palladinite (OPd) by HSE06 hybrid DFT → calculated bandgap 0.91 eV [measured: band gap 1.0 eV]
F6MgPt [R-3, rhombohedral] by HSE06 hybrid DFT → calculated bandgap 4.73 eV
K2TlAgF6 [R3] by HSE06 hybrid DFT → calculated bandgap 3.51 eV
Li2Pt3Al6 [Immm] by r2SCAN meta-GGA → calculated bandgap 0.00 eV
RuTh3 [C2/m, monoclinic] by r2SCAN meta-GGA → calculated bandgap 0.00 eV
F6H3N [R3, rhombohedral] by HSE06 hybrid DFT → calculated bandgap 9.11 eV
LaO6PbSb [P312, trigonal] by DD-r2SCANH with spin-orbit coupling → calculated bandgap 4.69 eV
Ge2TaTi2 [Pmc21, orthorhombic] by r2SCAN meta-GGA → calculated bandgap 0.00 eV
Li4Mg3In4Cl14 [Cmmm] by HSE06 hybrid DFT → calculated bandgap 4.17 eV
GaLaO6Te [P312, trigonal], start: r²SCAN by GW (G0W0 from r2SCAN) → calculated bandgap 5.96 eV
Br2CdCsI [P4/mmm, tetragonal] by HSE06 hybrid DFT → calculated bandgap 1.30 eV
F8Sn3 [P21/c, monoclinic] by HSE06 hybrid DFT → calculated bandgap 4.53 eV